Simulation summary

* chlorinated α-Al2O3(0001), with 5.1 terminal Cl and 5.1 bridging OH per nm², etch step *AlCl + *OH + HCl(g) → *AlCl-Cl + H2O(g) (HCl turning OH into H2O), 1.37 nm² cell: rev-vdW-DF2//r2SCAN+rVV10 (remark: not checked against measurements) ΔE‡ relative to the adsorbed state 1.30 eV, ETS − E_separated reactants 1.13 eV